First-principles data

amorphous SiO2 surface with an OH density of 4.1 nm⁻², Si2Cl6 adsorbed on a full inhibitor layer of (dimethylamino)trimethylsilane (bound by SiMe3(NMe2) + H* → SiC3H9* + C2H7N; 2.8 per nm²), surface cell area 1.45 nm²
functional: transition-state theory on ωB97M-V//r²SCAN+rVV10
remark: not checked against measurements; one patch of a glass that a learned potential made; the slab has a lower form; with estimated vibrations
log10(k_des/s⁻¹) for molecular desorption at 250 °C: 12.5